First-principles data

Formula, Space group, System, Functional, Result
BiLa14Mg, "P4/mmm, tetragonal", "neutral La vacancy defect (site 1 of 5), 32 atoms per supercell", HSE06, density of states within about 0.4 eV of the Fermi level 1.170 states/eV per atom
PdIrLaSb2, "Cmme, orthorhombic", "P replacing Sb (4-fold site), 1 of 12 replaced", optB88-vdW, density of states within about 0.4 eV of the Fermi level 0.433 states/eV per atom
Cu2Zr2GeSiP2, "P-4m2, tetragonal", "Ta replacing Zr, 1 of 8 replaced", PBEsol, density of states within about 0.4 eV of the Fermi level 0.246 states/eV per atom
full-Heusler PbPd2Sc, -, "Bi replacing Pb, 25% Bi-doped", r2SCAN-L, density of states within about 0.4 eV of the Fermi level 0.483 states/eV per atom
NiMn2PdPt2Fe2, "C2/m, monoclinic", -, PBEsol, density of states within about 0.4 eV of the Fermi level 1.121 states/eV per atom; spin polarisation near the Fermi level -12.22 %; largest spin moment on one atom 3.164 μB; energy of mixing from Fe2Pt2PdNi3 and Fe2Pt2PdMn3 in the C2/m structure -60.16 meV/atom
Zr6C5O, "C2/m, monoclinic", "B replacing C (site 1 of 3), 1 of 20 replaced", r²SCAN, density of states within about 0.4 eV of the Fermi level 0.201 states/eV per atom
Sc3SbSe2, C2/c, "Te substituting for Se (site 1 of 2), 1 in 12", r2SCAN-L, density of states within about 0.4 eV of the Fermi level 0.595 states/eV per atom
AlNiRh2, "P4/mmm, tetragonal", -, r²SCAN, density of states within about 0.4 eV of the Fermi level 0.894 states/eV per atom
4Ha-niobium diselenide, -, -, LDA, density of states within about 0.4 eV of the Fermi level 0.711 states/eV per atom
PtSeTe, "P3m1, trigonal", "neutral interstitial Pt, 45 atoms per supercell", r2SCAN+D3(BJ), density of states within about 0.4 eV of the Fermi level 0.359 states/eV per atom
BaAu2GaSi, Cmme, "Ag substituting for Au (4-fold site), 1 in 12", r2SCAN+rVV10, density of states within about 0.4 eV of the Fermi level 0.461 states/eV per atom
NiFeBaP2, "C2, monoclinic", "neutral Ba vacancy defect, 30 atoms per supercell", HSE06, density of states within about 0.4 eV of the Fermi level 0.301 states/eV per atom; net spin moment of the cell 0.000 μB; largest spin moment on one atom 3.002 μB
Ti3Te, "Pm-3n, cubic", -, vdW-DF3-opt2, density of states within about 0.4 eV of the Fermi level 1.393 states/eV per atom
Y4CuSeS2, P2/m, "Ta substituting for Y (next to 2 Cu, 3 S and 1 Se), 1 in 16", HSE06, density of states within about 0.4 eV of the Fermi level 0.412 states/eV per atom
L10 CuAu, "P4/mmm, tetragonal", "Ag replacing Au, 6.25% Ag-doped", r2SCAN+SOC, density of states within about 0.4 eV of the Fermi level 0.270 states/eV per atom
InZr3N2, "P6_3/mmc, hexagonal", "B replacing N, 1 of 12 replaced", HSE06, density of states within about 0.4 eV of the Fermi level 0.369 states/eV per atom